{"formula": "trigonal InGaAlAs3", "sg": "P3m1", "xc": "DFT-PBE", "formation energy [eV per atom]": -0.33}